Task: estimate the SevenNet-l3i5 (machine-learned potential) result for trigonal NbMn8Co3 (P3m1, no. 156).
Answer: elastic modulus C44 51.86 GPa, Voigt-Reuss-Hill Poisson ratio ν_VRH 0.339, longitudinal sound velocity vl (polycrystalline) 5.487 km s⁻¹, aggregate shear-wave velocity VS 2.705 km s⁻¹ and θD^el 398.4 K